## Ga4TeSe2S (space group R3m)
PET-MAD-S 1.6+D3(BJ) (machine-learned potential) results
elastic stiffness coefficient c44: 10.62 GPa
νH: 0.242

## Y₆ScGaN₈ (space group R-3m, no. 166)
PET-OMAD-S (machine-learned potential) results
elastic stiffness coefficient c44: 92.24 GPa
νH: 0.276
longitudinal sound velocity vl (polycrystalline): 6.983 km/s
shear sound speed (polycrystalline): 3.884 km/s
Debye temperature from elastic wave velocities: 544.1 K

## Li2AlGa2As (space group P3m1)
PET-OMAD-S (machine-learned potential) results
elastic stiffness coefficient c44: 25.52 GPa

## NbC (space group Fm-3m, no. 225), lattice fixed to that of VC
r²SCAN results
elastic stiffness coefficient c44: 220.4 GPa
νH: 0.295
longitudinal sound velocity vl (polycrystalline): 11.08 km/s
shear sound speed (polycrystalline): 5.972 km/s
Debye temperature from elastic wave velocities: 956.9 K
expt.: unstrained NbC (NaCl type, Fm-3m): Debye temperature 637 K (298 K, diffraction, X-ray Debye-Waller factors); unstrained NbC (fcc, Fm-3m): Poisson's ratio 0.21

## SiSn (space group P63mc)
GFN1-xTB (tight binding) results
elastic stiffness coefficient c44: 18.47 GPa
νH: 0.346
Vickers hardness (empirical model): 3.302 GPa
longitudinal sound velocity vl (polycrystalline): 4.574 km/s
shear sound speed (polycrystalline): 2.221 km/s
Debye temperature from elastic wave velocities: 246.2 K

## CuGaSeTe (space group P4/mmm)
MACE-MPA-0 (machine-learned potential) results
elastic stiffness coefficient c44: 22.14 GPa
νH: 0.292
longitudinal sound velocity vl (polycrystalline): 3.702 km/s
shear sound speed (polycrystalline): 2.006 km/s
Debye temperature from elastic wave velocities: 241.0 K

## Cs₂AgAlI₆ (space group P4/mmm, no. 123)
PET-OMAD-S (machine-learned potential) results
elastic stiffness coefficient c44: 4.78 GPa

## Ga2TeSe (space group P-3m1)
MACE-MPA-0+D3(BJ) (machine-learned potential) results
elastic stiffness coefficient c44: 13.92 GPa

## InGa4Bi5 (space group R3m)
PET-OMat-S (machine-learned potential) results
elastic stiffness coefficient c44: 14.74 GPa
νH: 0.295
longitudinal sound velocity vl (polycrystalline): 2.890 km/s
shear sound speed (polycrystalline): 1.559 km/s
Debye temperature from elastic wave velocities: 158.1 K

## NiZnPb₂ (space group P-3m1, no. 164)
PET-OMat-S (machine-learned potential) results
elastic stiffness coefficient c44: 24.31 GPa
νH: 0.330
longitudinal sound velocity vl (polycrystalline): 2.924 km/s
shear sound speed (polycrystalline): 1.473 km/s
Debye temperature from elastic wave velocities: 175.4 K

## W
LDA results
elastic stiffness coefficient c44: 151.6 GPa
νH: 0.296
longitudinal sound velocity vl (polycrystalline): 5.283 km/s
shear sound speed (polycrystalline): 2.845 km/s
Debye temperature from elastic wave velocities: 379.3 K
expt.: C44 151 GPa (bcc, single crystal, 298 K), Poisson's ratio 0.28 (bcc), longitudinal speed of sound 5220 m/s (298 K, annealed), transverse speed of sound 2.909 km/s (cubic, 0 K), Debye temperature 400 K (calorimetric, low-temperature limit)

## cuprite-type Ag₂O
LDA results
elastic stiffness coefficient c44: -3.79 GPa

## β-Sn₃N₄ (space group P6₃/m, no. 176)
SevenNet-l3i5+D3(BJ) (machine-learned potential) results
elastic stiffness coefficient c44: 30.86 GPa

## B₆Sb (space group R-3m, no. 166)
MACE-MPA-0 (machine-learned potential) results
elastic stiffness coefficient c44: 77.83 GPa
νH: 0.286
longitudinal sound velocity vl (polycrystalline): 8.292 km/s
shear sound speed (polycrystalline): 4.539 km/s
Debye temperature from elastic wave velocities: 686.0 K

## InScO₃ (space group R32, no. 155)
MACE-MPA-0+D3(BJ) (machine-learned potential) results
elastic stiffness coefficient c44: 70.75 GPa
νH: 0.316
longitudinal sound velocity vl (polycrystalline): 6.832 km/s
shear sound speed (polycrystalline): 3.545 km/s
Debye temperature from elastic wave velocities: 510.2 K

## MnGeO₃ (space group R3c, no. 161)
rigid-ion Morse (force field) results
remark: not the ground state; doubtful
elastic stiffness coefficient c44: 108.5 GPa
νH: 0.270
longitudinal sound velocity vl (polycrystalline): 7.886 km/s
shear sound speed (polycrystalline): 4.428 km/s
Debye temperature from elastic wave velocities: 681.8 K
expt.: MnGeO3 (ilmenite structure, R-3): longitudinal speed of sound 6.96 km/s (polycrystal), transverse speed of sound 3.61 km/s (polycrystal); MnGeO3 (orthopyroxene (enstatite type), Pbca): Debye temperature 230 K (calorimetric, from heat capacity between 15.6 and 29 K)